When In2TeS5 (space group P-1) is calculated with HSE06+D3, the E_form is -0.41 eV per atom.
When PtSi2As4 (space group R-3) is calculated with r²SCAN+rVV10, the E_form is -0.29 eV per atom.
We ran r2SCAN on RbGdRuH6 (space group F-43m) and found that its E_form is -0.39 eV per atom.
We ran r2SCAN on Mn2CoB (space group C2/m) and found that its E_form is -0.17 eV per atom.
When HfNi2N (space group P21/c) is calculated with r2SCAN, the E_form is -0.92 eV per atom.
We ran r²SCAN+rVV10 on SrHfS4 (space group P4_2/mmc) and found that its E_form is -1.58 eV per atom.
When Sc2CoP (space group Amm2) is calculated with r2SCAN, the E_form is -0.96 eV per atom.
When Sc3AsSe6 (space group C2/c) is calculated with r²SCAN+rVV10, the E_form is -1.51 eV per atom.
We ran r2SCAN on Zr4PtB6 (space group Cmmm) and found that its E_form is -1.02 eV per atom.
When Bi2NbO5 (space group P2/c) is calculated with r²SCAN+rVV10, the E_form is -2.01 eV per atom.
We ran r²SCAN+rVV10 on Mg3Sb2As4 (space group C2/m) and found that its E_form is -0.30 eV per atom.
We ran r2SCAN on PdSnGe (space group P3m1) and found that its E_form is -0.24 eV per atom.
When Ba2Ge2Bi (space group P2_1/m) is calculated with r2SCAN, the E_form is -0.72 eV per atom.
When Cu5AlO4 (space group C2) is calculated with r2SCAN, the E_form is -1.04 eV per atom.
We ran r2SCAN on Cs4BiB3N6 (space group Im-3m) and found that its E_form is 0.02 eV per atom.
We ran r²SCAN+rVV10 on YMnTe3 (space group P2_1/m) and found that its E_form is -0.99 eV per atom.